Compound	System	Functional	Remark	Result
hydroxylated monoclinic HfO2(-111), with 2.3 terminal OH and 2.3 bridging OH per nm²	reaction [C6H6N]* + Hf(NMe2)4 → NMe2* + [C6H6N]Hf(NMe2)3 (Hf(NMe2)4 = tetrakis(dimethylamido)hafnium) at a full inhibitor layer of aniline (bound by aniline + OH* → C6H6N* + H2O; 4.6 per nm²), 1.31 nm² cell	optB88-vdW//r²SCAN+rVV10	not checked against measurements; from a constrained structure, not a true saddle	apparent barrier (transition state vs. separated reactants) 7.04 eV; activation energy from the adsorbed state 7.90 eV
H–Si(110) (every top-layer Si singly H-terminated)	reaction Si-H* + MoOCl4 → Si-Cl* + MoHOCl3, 1.25 nm² slab cell, gas phase at 10 Pa	transition-state theory on rev-vdW-DF2//r²SCAN+rVV10	this method missed its lab check on sticking probabilities; an electron probably moves on adsorption; the path was followed in a higher electronic state; with estimated vibrations	log10 of the forward rate constant from the adsorbed state (s⁻¹) at 250 °C -0.3
bare (110) face of tungsten	(cyclopentadienyl)trimethoxohafnium adsorbed on a full inhibitor layer of butanethiol (bound by BuSH → C4H9S* + ½ H2; 6.1 per nm²), less one molecule per cell,, in-plane cell area 1.48 nm²	transition-state theory on rev-vdW-DF2//r²SCAN+rVV10	not checked against measurements; the reference layer relaxed to a lower form; with estimated vibrations	log10[k$_{des}$,mol (s⁻¹)] at 150 °C 12.1
bare Ru(0001)	reaction Ir(MeCp)(chd) → C12H14Ir* + H* (by C-H scission; Ir(MeCp)(chd) = (1,3-cyclohexadiene)(methylcyclopentadienyl)iridium), 1.01 nm² cell, gas at 10 Pa	transition-state theory on r²SCAN+rVV10	this method missed its lab check on sticking probabilities; a higher saddle may lie on the way; assumes that the H is carried off; crowded by its periodic images; the adsorbed molecule has a nearly broken bond; with estimated vibrations	log10 of the site-normalised net rate (s⁻¹) at 150 °C, parallel reactions not considered 0.3; log10 of the site-normalised net rate (s⁻¹) at 250 °C, parallel reactions not considered 2.9; log10 of the site-normalised net rate (s⁻¹) at 350 °C, parallel reactions not considered 4.0; log10 of the site-normalised net rate (s⁻¹) at 450 °C, parallel reactions not considered 4.0
MoO$_{2}$(acac)2-exposed amorphous Ta$_{2}$O$_{5}$ (4.7 OH·nm⁻²) carrying O-MoO$_{2}$(acac)* from reaction with O-H*, with Hacac released	H2 adsorbed, in-plane cell area 1.27 nm²	transition-state theory on HSE06-D3(BJ)//r²SCAN+rVV10	not checked against measurements; one patch of a glass that a learned potential made; the precursor's own reaction is doubtful; the reference surface relaxed to a lower form; the slab has a lower form	Arrhenius E$_{a}$ for molecular desorption at 250 °C 0.05 eV; log10[k$_{des}$,mol (s⁻¹)] at 150 °C 12.7; log10[k$_{des}$,mol (s⁻¹)] at 250 °C 12.8; log10[k$_{des}$,mol (s⁻¹)] at 350 °C 12.9; log10[k$_{des}$,mol (s⁻¹)] at 450 °C 12.9
bare TiN(100) slab	reaction [C4H9S]* + GaCl3 → Cl* + [C4H9S]GaCl2 at a full inhibitor layer of butanethiol (bound by BuSH → C4H9S* + ½ H2; 5.6 per nm²), in-plane cell area 1.78 nm²	rev-vdW-DF2//r²SCAN+rVV10	not checked against measurements; other bonds change too; the reference layer relaxed to a lower form	ΔE$_{rxn}$ (separated reactants → separated products) 0.88 eV
a-Si$_{3}$N$_{4}$ surface bearing 4.3 NH$_{2}$ groups and 4.3 NH groups per nm²	reaction N-H* + Ru(EtCp)2 → N-Ru(EtCp)* + EtCpH (Ru(EtCp)2 = bis(ethylcyclopentadienyl)ruthenium) at a full inhibitor layer of phenol (bound by phenol → C6H5O* + H*; 1.7 per nm²), less one molecule per cell,, in-plane cell area 1.16 nm²	optB88-vdW//r²SCAN+rVV10	not checked against measurements; its edge-sharing tetrahedra may be unusually reactive; one patch of a glass that a learned potential made; the slab has a lower form	reaction energy to the adsorbed products, relative to the separated reactants 0.27 eV; ΔE$_{rxn}$ (separated reactants → separated products) 1.82 eV
bare (111) face of copper	H2 adsorbed on a full inhibitor layer of butyl(dimethylamino)dimethylsilane (bound by SiMe2(nBu)(NMe2) → SiC8H20N* + ½ H2; 1.3 per nm²), 1.48 nm² slab cell, gas phase at 10 Pa	transition-state theory on r²SCAN+rVV10	this method missed its lab check on layers' densities and losses	base-10 logarithm of the equilibrium fractional coverage of the intact adsorbate at 250 °C, without reactions -7.5
clean distorted cubic-phase TaN(100)	reaction MoCl5 → MoCl4* + Cl* at a full inhibitor layer of pyridine (bound by pyridine → C5H4N* + ½ H2; 5.2 per nm²), less one molecule per cell,, 1.54 nm² slab cell, gas phase at 10 Pa	transition-state theory on rev-vdW-DF2//r²SCAN+rVV10	not checked against measurements; each molecule is taken to wait as the bound ion; from a constrained structure, not a true saddle; its electronic state is in doubt; the adsorbed precursor is ionized, so this holds only at about one per cell; the ideal slab's distortion is peculiar to this cell; the product can fall back, so it assumes a further step that takes 1 s; the top may be a constrained point on the way into the layer; with estimated vibrations	log10 of the site-normalised net rate (s⁻¹) at 250 °C, parallel reactions not considered 0.0; log10 of the site-normalised net rate (s⁻¹) at 400 °C, parallel reactions not considered -0.7; log10 of the site-normalised net rate (s⁻¹) at 550 °C, parallel reactions not considered -2.8
amorphous MoO3 with 4.1 OH per nm² (a model of molybdenum's native oxide)	reaction O-H* + HfCl4 → O-HfCl3* + HCl at a full inhibitor layer of bis(dimethylamino)dimethylsilane (bound by SiMe2(NMe2)2 + H* → SiC4H12N* + C2H7N; 2.0 per nm²), 1.46 nm² cell, gas at 10 Pa	transition-state theory on HSE06-D3(BJ)//r²SCAN+rVV10	not checked against measurements; from a constrained structure, not a true saddle; one patch of a glass that a learned potential made; the products lie above the transition state; the separated products may be too high; the top may be a constrained point on the way into the layer; with estimated vibrations	log10 of the site-normalised net rate (s⁻¹) at 150 °C, parallel reactions not considered 4.1; log10 of the site-normalised net rate (s⁻¹) at 250 °C, parallel reactions not considered 4.1; log10 of the site-normalised net rate (s⁻¹) at 350 °C, parallel reactions not considered 3.9
Si0.5Ge0.5(100)-(2×1), with one H on each dimer atom	reaction GeCl4 → GeCl3* + Cl* (opening one of the surface's Si-Ge bonds), 1.22 nm² cell	optB88-vdW//r²SCAN+rVV10	r2SCAN+rVV10 missed its lab check on barriers; a lower path may exist; one random arrangement of the alloy; other bonds change too	activation energy from the adsorbed state 1.19 eV; apparent barrier (transition state vs. separated reactants) 0.73 eV
amorphous Al2O3 with 7.2 OH per nm²	reaction O-[C3H9Si]* + InCp → O-In* + [C3H9Si]C5H5 (InCp = (cyclopentadienyl)indium) at a full inhibitor layer of (dimethylamino)trimethylsilane (bound by SiMe3(NMe2) + H* → SiC3H9* + C2H7N; 2.7 per nm²), less one molecule per cell,, 1.11 nm² cell	HSE06-D3(BJ)//r²SCAN+rVV10	not checked against measurements; one patch of a glass that a learned potential made; the slab has a lower form	apparent barrier (transition state vs. separated reactants) 1.50 eV; activation energy from the adsorbed state 2.49 eV; reaction energy to the adsorbed products, relative to the separated reactants 0.79 eV; ΔE$_{rxn}$ (separated reactants → separated products) 1.77 eV
non-crystalline SiO$_{2}$ with 4.1 surface OH groups per square nanometer	reaction C6H6O3P* + H* → C6H6 + HO3P* at a full inhibitor layer of phenylphosphonic acid (bound by PhPO3H2 + OH* → PC6H6O3* + H2O; 3.4 per nm²), in-plane cell area 1.45 nm²	optB88-vdW//r²SCAN+rVV10	r2SCAN+rVV10 missed its lab check on layers' densities and losses; one patch of a glass that a learned potential made; other bonds change too; the slab has a lower form	activation energy barrier 3.03 eV; largest barrier from a minimum on the path itself 3.08 eV; ΔE$_{rxn}$ (adsorbed products) 0.14 eV; energy change of reaction, with the gaseous product released from the surface 0.75 eV; by-product desorption energy 0.61 eV
bare (0001) face of cobalt	MoO2Cl2 adsorbed on a full inhibitor layer of butanal (bound by butanal → C4H7O* + ½ H2; 6.1 per nm²), less one molecule per cell,, in-plane cell area 1.47 nm²	rev-vdW-DF2//r²SCAN+rVV10	not checked against measurements; it binds more strongly between the inhibitors; the reference layer relaxed to a lower form	energy change on adsorption of the intact molecule (negative if bound) -0.38 eV
(0001)-oriented wurtzite ZnO with a hydroxyl-terminated surface carrying 5.6 bridged OH groups/nm²	tetrakis(dimethylamido)hafnium adsorbed on a full inhibitor layer of aniline (bound by aniline + OH* → C6H6N* + H2O; 4.9 per nm²), less one molecule per cell,, 1.44 nm² slab cell, gas phase at 10 Pa	transition-state theory on r²SCAN+rVV10	not checked against measurements; the polar slab has an unscreened field; with estimated vibrations	base-10 logarithm of the equilibrium fractional coverage of the intact adsorbate at 250 °C, without reactions -9.4
bare (110) face of molybdenum	reaction MoO2Cl2 → MoO2Cl* + Cl* at a full inhibitor layer of (dimethylamino)dimethyl(3,3,3-trifluoropropyl)silane (bound by SiMe2(C2H4CF3)(NMe2) → SiC7H15NF3* + ½ H2; 2.0 per nm²), 1.54 nm² slab cell, gas phase at 10 Pa	transition-state theory on rev-vdW-DF2//r²SCAN+rVV10	not checked against measurements; an upper limit; the inhibitors move aside, over an unknown barrier; with estimated vibrations	log10 of the reactive sticking coefficient at 400 °C 0.0
amorphous WO$_{3}$, OH coverage 4.1 nm⁻² (native WOx model)	reaction Ru(EtCp)(dmpd) → C14H19Ru* + H* (by C-H scission; Ru(EtCp)(dmpd) = (2,4-dimethylpentadienyl)(ethylcyclopentadienyl)ruthenium), in-plane cell area 1.46 nm²	r²SCAN+rVV10	this method missed its lab check on barriers; from a constrained structure, not a true saddle; one patch of a glass that a learned potential made	activation energy from the adsorbed state 2.31 eV; apparent barrier (transition state vs. separated reactants) 1.21 eV
O-MoO$_{2}$Br* product of O-H* + MoO$_{2}$Br$_{2}$ → O-MoO$_{2}$Br* + HBr on hydroxylated monoclinic ZrO$_{2}$($\bar{1}$11) with 4.5 bridging OH/nm²	reaction MoO2Br* + H2 → MoHOBr(OH)*, in-plane cell area 1.33 nm²	optB88-vdW//r²SCAN+rVV10	not checked against measurements	activation energy from the adsorbed state 1.81 eV; apparent barrier (transition state vs. separated reactants) 1.63 eV; reaction energy to the adsorbed products, relative to the separated reactants 0.48 eV